Zn2Mg2STe3 [Pmm2]
functional: PET-OMat-S (machine-learned potential)
V/N: 29.1 A^3/atom

Sc5N4P [I4/m], +2.25% biaxial strain in the (001) plane
functional: PET-MAD-S 1.6 (machine-learned potential)
strain energy per atom: 14.91 meV/atom
mean in-plane stress (negative in compression): 7.849 GPa